| Formula | Symmetry | Case | Theory | Remark | Principal ¹⁷O hyperfine value (smallest in size) [MHz] | Principal ¹⁷O hyperfine value (middle in size) [MHz] | Principal ¹⁷O hyperfine value (largest in size) [MHz] | Core-polarization part of the isotropic ¹⁷O hyperfine coupling [MHz] |
|---|---|---|---|---|---|---|---|---|
| monoclinic HfO2 | P21/c | Al on Hf's site next to Si on Hf's site, charge 0, spin 1/2, about C1 symmetry, nucleus: O with 4 Hf at 2.14 to 2.32 Å, 2.49 Å from the atom with the most spin | HSE06 hybrid DFT | a lower, rearranged state exists | -7.15 | -7.30 | -28.4 | 5.63 |
| monoclinic gallium sesquioxide | - | (N_{O} + Li_{Ga}) complex, charge +1, spin 1, on the Ga site with 4 O at a mean 1.84 Å and the O site with 3 Ga at a mean 1.91 Å, about C1 symmetry, nucleus: O with 3 Ga at 1.80 to 1.95 Å, 2.67 Å from the atom with the most spin | HSE06 hybrid DFT | - | 1.24 | 1.64 | -6.23 | 1.81 |
| ordered Hf0.5Zr0.5O2 | Pc, No. 7 | (Mg_{Hf} + La_{Hf}) complex, polar orthorhombic phase, Hf and Zr in alternate (001) planes, charge 0, spin 1/2, about C1 symmetry, nucleus: O with 2 Zr at 2.03 to 2.04 Å and 1 La at 2.36 Å, 2.61 Å from the atom with the most spin | HSE06 hybrid DFT | a lower, rearranged state exists | -0.69 | -0.97 | -16.5 | 4.25 |